DFT results

[DFT (r2SCAN)] La4Ag3Au2 in P-3m1, Au-197 Mossbauer data: quadrupole splitting (Au) = -0.59 mm/s, field gradient Vzz (Au) = -5.59 ×10²¹ V/m², field gradient's asymmetry (Au) = 0.00
[DFT (r2SCAN)] Sc3Pd2AuIn3 in P-62m, 197Au Mössbauer spectrum: quadrupole splitting (Au) = 2.40 mm/s, field gradient Vzz (Au) = 22.7 ×10²¹ V/m², field gradient's asymmetry (Au) = 0.00
[DFT (r2SCAN)] Sr3MgIr2O9 in P-3m1, Ir-193 Mossbauer data: quadrupole splitting (Ir) = -0.30 mm/s, field gradient Vzz (Ir) = -1.95 ×10²¹ V/m², field gradient's asymmetry (Ir) = 0.00
[DFT (r2SCAN)] CaRuIrSi2 in I-4m2, 193Ir Mössbauer spectrum: quadrupole splitting (Ir) = 2.98 mm/s, field gradient Vzz (Ir) = 19.3 ×10²¹ V/m², field gradient's asymmetry (Ir) = 0.00
[DFT (r2SCAN)] V5Ru6Ir in Immm, Ir-193 Mossbauer data: quadrupole splitting (Ir) = -0.35 mm/s, field gradient Vzz (Ir) = -2.27 ×10²¹ V/m², field gradient's asymmetry (Ir) = 0.13
[DFT (r2SCAN)] Ca3Ir2Zn9 in Immm, Ir-193 Mossbauer data: quadrupole splitting (Ir) = -1.47 mm/s, field gradient Vzz (Ir) = -9.04 ×10²¹ V/m², field gradient's asymmetry (Ir) = 0.59
[r²SCAN+rVV10] AuSbPo in C2/c, 197Au Mössbauer spectrum: quadrupole splitting (Au) = 2.48 mm/s, field gradient Vzz (Au) = 22.0 ×10²¹ V/m², field gradient's asymmetry (Au) = 0.62
[DFT (r2SCAN)] Gd5Au2Sb in I4/mcm, 197Au Mössbauer spectrum: quadrupole splitting (Au) = -1.01 mm/s, field gradient Vzz (Au) = -9.01 ×10²¹ V/m², field gradient's asymmetry (Au) = 0.61
[DFT (r2SCAN)] CaIrZnIn in Cmc21, Ir-193 Mossbauer data: quadrupole splitting (Ir) = -1.10 mm/s, field gradient Vzz (Ir) = -6.40 ×10²¹ V/m², field gradient's asymmetry (Ir) = 0.86
[DFT (r2SCAN)] LaIrZn2 in Cmcm, Ir-193 Mossbauer data: quadrupole splitting (Ir) = 5.36 mm/s, field gradient Vzz (Ir) = 33.1 ×10²¹ V/m², field gradient's asymmetry (Ir) = 0.55
[DFT (r2SCAN)] Ca2AuZn2As3 in P63/mmc, 197Au Mössbauer spectrum: quadrupole splitting (Au) = 5.11 mm/s, field gradient Vzz (Au) = 48.2 ×10²¹ V/m², field gradient's asymmetry (Au) = 0.00
[DFT (r2SCAN)] SmAu3Al7 in R-3c, 197Au Mössbauer spectrum: quadrupole splitting (Au) = -0.74 mm/s, field gradient Vzz (Au) = -6.24 ×10²¹ V/m², field gradient's asymmetry (Au) = 0.83
[DFT (r2SCAN)] Ir2Cu2Zn3 in P-1, Ir-193 Mossbauer data: quadrupole splitting (Ir) = -0.88 mm/s, field gradient Vzz (Ir) = -5.48 ×10²¹ V/m², field gradient's asymmetry (Ir) = 0.52
[DFT (r2SCAN)] Ba5Au2Zn in I4/mcm, Au-197 Mossbauer data: quadrupole splitting (Au) = 1.25 mm/s, field gradient Vzz (Au) = 10.2 ×10²¹ V/m², field gradient's asymmetry (Au) = 0.99
[DFT (r2SCAN)] La6Rh2IrPt in R3, Ir-193 Mossbauer data: quadrupole splitting (Ir) = -1.46 mm/s, field gradient Vzz (Ir) = -9.48 ×10²¹ V/m², field gradient's asymmetry (Ir) = 0.00
[DFT (r2SCAN)] Ca4RhAu in P4/mmm, Au-197 Mossbauer data: quadrupole splitting (Au) = -0.21 mm/s, field gradient Vzz (Au) = -1.96 ×10²¹ V/m², field gradient's asymmetry (Au) = 0.00